PBE predicts that a Ga3NAs2(11-20) slab (P3m1, #156) (thickness t = 3.7 Å) has an electron affinity χ of 3.19 eV.
r²SCAN+rVV10 predicts that a W2Mo(100) slab (C2/m, #12) (thickness t = 9.5 Å) has an electronic DOS in a window of about ±0.2 eV centered on the Fermi energy of 0.969 states/eV per atom.